{"formula": "monoclinic zirconium(IV) oxide", "sg": "P2_1/c", "case": "Si–Ga defect pair (Si_Zr–Ga_Zr), charge 0, spin 1/2, about C1 symmetry, nucleus: Zr with 7 O at 2.06 to 2.22 Å, 2.22 Å from the atom with the most spin", "xc": "PBEsol on HSE06 geometries", "remark": "a lower, rearranged state exists; the isotropic part is numerically unsure by about 3 MHz; the isotropic part lacks core polarization", "a_iso(⁹¹Zr) [MHz]": 8.78}
{"formula": "ordered Hf0.5Zr0.5O2", "sg": "Pc", "case": "W–Al defect pair (W_Hf–Al_Zr), polar orthorhombic phase, Hf and Zr in alternate (001) planes, charge 0, spin 1/2, about C1 symmetry, nucleus: Zr with 7 O at 2.03 to 2.31 Å, 3.45 Å from the atom with the most spin", "xc": "PBEsol on HSE06 geometries", "remark": "hardly checked against measurements for such a metal; the isotropic part is numerically unsure by about 3 MHz; the isotropic part lacks core polarization", "a_iso(⁹¹Zr) [MHz]": -10.4}